Simulation summary

| formula | symmetry | system | theory | remark | result |
|---|---|---|---|---|---|
| Ag2O | P42/nnm | silver-site magnesium, under -0.8% of biaxial strain in the (001) plane, 1 in 16 | PBEsol | - | average distance from the dopant site to its 2 nearest neighbors 1.896 angstrom; per-atom volume change ΔV/V0 -5.858 % |
| cubic perovskite BaZrO3 | - | oxygen-site arsenic, 8.33% As | PBE | - | average distance from the dopant site to its 2 nearest neighbors 2.627 angstrom; per-atom volume change ΔV/V0 10.64 % |
| Cs2NaYF6 | Fm-3m | fluorine-site sulfur, 16.7% S | PBE | - | average distance from the dopant site to its 2 nearest neighbors 2.769 angstrom; per-atom volume change ΔV/V0 13.01 % |
| Sr2HfRuO6 | I4/m | oxygen-site chlorine (6-fold site), 8.33% Cl | PBEsol | - | average distance from the dopant site to its 2 nearest neighbors 2.350 angstrom |
| Hg3SSeBr2 | C2 | mercury-site aluminum (site 4 of 4), 16.7% Al | PBE | - | average distance from the dopant site to its 2 nearest neighbors 2.302 angstrom; per-atom volume change ΔV/V0 18.45 % |
| trigonal Te | P3121 | Bi substituting for Te, 1 in 27 | PBE+D3(BJ) | - | average distance from the dopant site to its 2 nearest neighbors 2.995 angstrom |
| AgAuO | Cmme | gold-site magnesium, 1 in 8 | PBEsol | - | average distance from the dopant site to its 2 nearest neighbors 1.963 angstrom; per-atom volume change ΔV/V0 -4.566 % |
| YBa2Cu3O7 | Pmmm | Cl substituting for O (site 2 of 4), 14.3% Cl | PBE | - | average distance from the dopant site to its 2 nearest neighbors 2.467 angstrom; per-atom volume change ΔV/V0 12.54 % |
| MgPb2O3 | P4mm | oxygen-site arsenic (site 3 of 3), 16.7% As | rev-vdW-DF2 | - | average distance from the dopant site to its 2 nearest neighbors 2.888 angstrom; per-atom volume change ΔV/V0 -1.049 % |
| Ba2ZrTiO6 | Fm-3m | oxygen-site chlorine, 1 in 24 | r2SCAN | - | average distance from the dopant site to its 2 nearest neighbors 2.361 angstrom; per-atom volume change ΔV/V0 3.356 % |
| Ge5Si3C4 | Pm | Ga substituting for Ge (site 2 of 5), 20% Ga | PBE | doubtful | average distance from the dopant site to its 2 nearest neighbors 2.046 angstrom; per-atom volume change ΔV/V0 -0.181 % |
| Sr2TiGeO6 | Fm-3m | oxygen-site phosphorus, 1 in 24 | PBEsol | - | average distance from the dopant site to its 2 nearest neighbors 2.182 angstrom; per-atom volume change ΔV/V0 4.366 % |
| Sc2H3F3 | R32 | fluorine-site oxygen, 1 in 12 | PBE | - | average distance from the dopant site to its 2 nearest neighbors 1.873 angstrom; per-atom volume change ΔV/V0 -6.130 % |
| AgCu3O2 | R-3m | silver-site lithium, 1 in 4 | PBE | - | average distance from the dopant site to its 2 nearest neighbors 1.825 angstrom; per-atom volume change ΔV/V0 -2.865 % |
| BaAg2SnSe4 | I222 | silver-site cadmium, 12.5% Cd | PBE | doubtful | average distance from the dopant site to its 2 nearest neighbors 2.646 angstrom |